At the RPBE level, S diffusion along the coincidence interface of Ir(111) with N-terminated wurtzite AlN(000-1) (near-coincidence 4:3 cell, rotated through 30°, AlN layer under 1% and 1% in-plane strain) (remark: the same calculation in r2SCAN missed its lab check; an idealized interface) shows a migration energy of the S interstitial or interstitialcy along [-101] of 1.35 eV and a migration energy of the S interstitial or interstitialcy along [1-21] of 1.35 eV.